Simulation summary

crystal; case; functional; remark; ETS − E(gas-phase reactant) [eV]
surface reaction HCHO(ad) → HCO(ad) + H(ad) on ethylbenzene-modified Ru(0001) (1.3 molecules nm⁻²); 1.59 nm² cell, PhEt: ethylbenzene; rev-vdW-DF2; "this method missed its lab check on clean surfaces' barriers; any barrier to entering the layer is left out"; -1.32